Calculated properties

Crystal	Theory	Remark	Activation barrier from the separately adsorbed reactants [eV]
elementary step cyclo[CH(O)CHCHCHCHCH]* + O* -> cyclo[CCHCH(O)CHCHCH]* + OH* on the Ru(10-15) surface	optB88-vdW//rev-vdW-DF2	the same calculation in rev-vdW-DF2 missed its lab check	1.28